formula, symmetry, functional, formation energy from the elements [eV/atom]
Ti-Al compound TiAl8, I4/mmm, DFT (r2SCAN), -0.10